HSE06 ΔSCF on r2SCAN+rVV10 geometries run on amorphous SiO2 with a surface OH density of 4.1 nm⁻², N atom (in C6H16HfN2; bonded to 2 C and Hf; one of 2 alike) of the adsorbed product of the step O-H* + O-Hf(NEtMe)3* → (O)2Hf(NEtMe)2* + HNEtMe (earlier: Hf(NEtMe)4 binds at O-H and loses NEtMe as HNEtMe), coverage 0.69 per nm² (remark: not checked against measurements; one small patch, and a learned potential made the glass; the surface is metastable, as it has a lower form; the product may have lower forms) finished: N 1s core-level shift relative to N bonded to 2 C and one Hf in gas-phase Hf(NEtMe)4 = 0.47 eV